First-principles data

one H2 molecule on free-standing graphene with a Stone-Wales defect, in its physisorption well by r2SCAN+rVV10 → largest displacement of an atom of the sheet 0.02 Å, net spin moment 0.00 μB